r²SCAN+rVV10 gives the reaction Ru(tmm)(CO)3 → Ru(tmm)(CO)2* + CO* (Ru(tmm)(CO)3 = tricarbonyl(trimethylenemethane)ruthenium) on Cu (100), bare (1.01 nm² cell) a Ru–C separation at the saddle point for the bond that breaks of 2.69 angstrom, a lower bound for the imaginary normal-mode frequency of the first-order saddle point of 146 1/cm and a zero-point energy difference between the transition state and the separated reactants of -0.13 eV. r²SCAN+rVV10 predicts that the reaction Ru(PhEt)(Et-chd) → RuC16H22(H)* (in which its Ru-C bond parts, with what it took from the surface in brackets; Ru(PhEt)(Et-chd) = (1-ethyl-1,4-cyclohexadiene)(ethylbenzene)ruthenium) on α-cristobalite SiO2(101) with 4.9 Si-H per nm² (1.63 nm² cell) has a Ru–C separation at the saddle point for the bond that breaks of 3.32 angstrom and a lower bound for the imaginary normal-mode frequency of the first-order saddle point of 86 1/cm. r²SCAN+rVV10 predicts that the reaction Ru(dmbd)(CO)3 → Ru(dmbd)(CO)2* + CO (Ru(dmbd)(CO)3 = tricarbonyl(2,3-dimethylbutadiene)ruthenium) on (110) face of silicon in which every outermost atom carries one hydrogen atom (1.25 nm² cell) has a Ru–C separation at the saddle point for the bond that breaks of 2.81 angstrom, a lower bound for the imaginary normal-mode frequency of the first-order saddle point of 75 1/cm and a zero-point energy difference between the transition state and the separated reactants of -0.05 eV. r²SCAN+rVV10 gives the reaction Ru(tmm)(CO)3 → Ru(tmm)(CO)2* + CO* (Ru(tmm)(CO)3 = tricarbonyl(trimethylenemethane)ruthenium) on 0.50 ML O/W(110) in the (2×1) phase (3-fold hollow sites) (1.13 nm² cell) (remark: the saddle may be that of another motion) a Ru–C separation at the saddle point for the bond that breaks of 1.95 angstrom and a lower bound for the imaginary normal-mode frequency of the first-order saddle point of 26 1/cm. r²SCAN+rVV10 predicts that the reaction RuCpEt(CO)2 → Ru(C5H5)Et(CO)* + CO* (RuCpEt(CO)2 = dicarbonyl(cyclopentadienyl)(ethyl)ruthenium) on disordered RuO2 on Ru(0001) with an OH density of 3.8 nm⁻² (ruthenium native-oxide model) (1.57 nm² cell) (remark: one patch of a glass that a learned potential made) has a Ru–C separation at the saddle point for the bond that breaks of 2.41 angstrom and a lower bound for the imaginary normal-mode frequency of the first-order saddle point of 334 1/cm.